Simulation summary

Calculations on a neutral Nb-on-Pt antisite (next to 3 Nb and 9 Pt) in NbPt7 (space group C2/m) (32-atom cell) with optB88-vdW yield an electronic density of states near the Fermi level (within about 0.4 eV) of 0.740 states/eV per atom.

Calculations on a Zr dopant on a Nb site in TaNbMoP₃ (space group #38) (1 out of 5) with HSE06 yield an electronic density of states near the Fermi level (within about 0.4 eV) of 0.206 states/eV per atom.

With MS-B86bl, we obtain for a W dopant on a Mn site in manganese aluminum boride MAB phase (1 out of 10) an electronic density of states near the Fermi level (within about 0.4 eV) of 0.398 states/eV per atom, an electron spin polarization in an energy window around E_F of 9.16 %, a total magnetic moment per cell of 2.605 μ_B and a highest spin magnetic moment among all atomic sites of 0.736 μ_B.

Calculations on P substituting for B in Ti2TaB6 (space group P6/mmm) (1 in 18) with PBEsol yield an electronic density of states near the Fermi level (within about 0.4 eV) of 0.271 states/eV per atom.

Calculations on a neutral Ga vacancy (5-fold site) in La2Pd4Ga3Si (space group C222) (30-atom cell) with BEEF-vdW yield an electronic density of states near the Fermi level (within about 0.4 eV) of 0.574 states/eV per atom.

With r2SCAN, we obtain for a neutral missing S atom in UAsS (space group #139) (30-site supercell) an electronic density of states near the Fermi level (within about 0.4 eV) of 0.789 states/eV per atom, an electron spin polarization in an energy window around E_F of 77.10 % and a highest spin magnetic moment among all atomic sites of 2.466 μ_B.

Calculations on PdCuAl₂ (space group #123) with rMS-RPBEl yield an electronic density of states near the Fermi level (within about 0.4 eV) of 0.206 states/eV per atom.

With rVV10, we obtain for a neutral Te-on-W antisite in Ti2WMoTe8 (space group P-6m2) (48-atom cell) an electronic density of states near the Fermi level (within about 0.4 eV) of 0.553 states/eV per atom.

Calculations on HfNi₄Al₃ (space group #166) with SOGGA yield an electronic density of states near the Fermi level (within about 0.4 eV) of 0.506 states/eV per atom.

With LDA, we obtain for a neutral missing Ir atom (site 2 of 3) in Ir₅GaAl₄ (space group #123) (40-site supercell) an electronic density of states near the Fermi level (within about 0.4 eV) of 0.258 states/eV per atom.

With LDA, we obtain for a neutral Si antisite on the Au site in SrAuSi (space group #194) (24-site supercell) (remark: doubtful) an electronic density of states near the Fermi level (within about 0.4 eV) of 0.443 states/eV per atom.

Calculations on BaMg₂Ag₄Zn (space group #166) with r2SCAN yield an electronic density of states near the Fermi level (within about 0.4 eV) of 0.407 states/eV per atom.

With LDA, we obtain for Bi substituting for Te (site 1 of 2) in NbW3Se6Te2 (space group P3m1) (1 in 6) (remark: doubtful: the average over energy may be far from the value at the Fermi level itself, and can even change the other way) an electronic density of states near the Fermi level (within about 0.4 eV) of 0.417 states/eV per atom.

Calculations on In₄SiGeO₂ (space group #5) with HSE06 (remark: doubtful: the average over energy may be far from the value at the Fermi level itself, and can even change the other way) yield an electronic density of states near the Fermi level (within about 0.4 eV) of 0.097 states/eV per atom.

With HSEsol, we obtain for La₂AgSi₂ (space group #12) an electronic density of states near the Fermi level (within about 0.4 eV) of 0.484 states/eV per atom.

Calculations on a Hf dopant on a Ta site (site 2 of 2) in Ta₅Nb₃C₈ (space group #123) (1 out of 10) with SOGGA yield an electronic density of states near the Fermi level (within about 0.4 eV) of 0.319 states/eV per atom.

Calculations on a neutral missing Se atom (site 1 of 3) in Ag₂MnSbSe₄ (space group #31) (32-site supercell) with PBEsol yield an electronic density of states near the Fermi level (within about 0.4 eV) of 0.243 states/eV per atom, an electron spin polarization in an energy window around E_F of 81.85 %, a total magnetic moment per cell of 18 μ_B and a highest spin magnetic moment among all atomic sites of 3.952 μ_B.

Calculations on BaMg₄GeSi₂ (space group #123) with r²SCAN+D3(BJ)-ATM yield an electronic density of states near the Fermi level (within about 0.4 eV) of 0.141 states/eV per atom.

Calculations on As substituting for V in V3Co (space group Pm-3n) (1 in 24) with r2SCAN yield an electronic density of states near the Fermi level (within about 0.4 eV) of 0.924 states/eV per atom.

With LDA, we obtain for a W dopant on a Ti site (next to 4 Co, 4 Ru and 6 Ti) in Ti₃RuCoCu (space group #99) (1 out of 12) an electronic density of states near the Fermi level (within about 0.4 eV) of 0.958 states/eV per atom.

Calculations on 1T-platinum diselenide (space group #164) with HSE06+D3(BJ) yield an electronic density of states near the Fermi level (within about 0.4 eV) of 0.141 states/eV per atom.

With PBEsol, we obtain for Hf₆VCN₆ (space group #139) an electronic density of states near the Fermi level (within about 0.4 eV) of 0.376 states/eV per atom.

With r2SCAN, we obtain for a neutral missing Ca atom (16-fold site) in Ca₃Pt₆B₂Si (space group #12) (36-site supercell) an electronic density of states near the Fermi level (within about 0.4 eV) of 0.307 states/eV per atom.

With r2SCAN, we obtain for La₆GeP₂Te₃ (space group #2) an electronic density of states near the Fermi level (within about 0.4 eV) of 0.370 states/eV per atom.

With PBEsol, we obtain for a neutral Ir interstitial in Ba2Ir3O8 (space group C2/m) (26-atom cell) (remark: doubtful: the average over energy may be far from the value at the Fermi level itself, and can even change the other way) an electronic density of states near the Fermi level (within about 0.4 eV) of 0.436 states/eV per atom.

Calculations on an Ir dopant on a Co site in Co₂AlSi₂ (space group #164) (1 out of 18) with PBEsol yield an electronic density of states near the Fermi level (within about 0.4 eV) of 0.328 states/eV per atom.

With r2SCAN, we obtain for SnGe (space group P-1) an electronic density of states near the Fermi level (within about 0.4 eV) of 0.048 states/eV per atom.

Calculations on an O dopant on a S site (site 3 of 5) in Sn₄S₅SeTe₂ (space group #6) (1 out of 10) with HISS yield an electronic density of states near the Fermi level (within about 0.4 eV) of 0.128 states/eV per atom.

With HSE06, we obtain for a Mg dopant on a Si site (site 2 of 7) in Si₇C (space group #6) (1 out of 28) an electronic density of states near the Fermi level (within about 0.4 eV) of 0.088 states/eV per atom.

With r²SCAN+D3(BJ), we obtain for a neutral missing Ti atom in BaLaTi₂O₆ (space group #123) (30-site supercell) an electronic density of states near the Fermi level (within about 0.4 eV) of 0.406 states/eV per atom.

With HISS, we obtain for ThIrAl (space group #157) an electronic density of states near the Fermi level (within about 0.4 eV) of 0.443 states/eV per atom.

Calculations on a neutral In vacancy in Ca3AuIn3Ge2 (space group P31m) (27-atom cell) with SCAN+rVV10 yield an electronic density of states near the Fermi level (within about 0.4 eV) of 0.262 states/eV per atom.